First-principles data

crystal; system; functional; remark; result
uncovered rutile TiO2(110); reaction ZnEt2 → ZnEt* + Et* (dissociative adsorption), 1.15 nm² cell; rev-vdW-DF2//r²SCAN+rVV10; "r2SCAN+rVV10 missed its lab check on barriers; sensitive to the slab's thickness"; "activation energy from the adsorbed state 0.27 eV; E_TS relative to separated reactants -0.48 eV; activation energy of the reverse reaction 0.59 eV; overall energy barrier (largest rise from any state to a later one) 0.27 eV"
free-standing α-Ga2O3(10-10) thin film (corundum, R-3c, 10 cation layers); indexed on a 5.0 × 5.0 × 13.4 Å cell, with 3 H2O taken up on each face per 67 Å² cell; r²SCAN on r²SCAN+rVV10 geometries; "not checked against measurements; sensitive to the arrangement of H"; absolute value of the vacuum-level discontinuity across the film 0.00 eV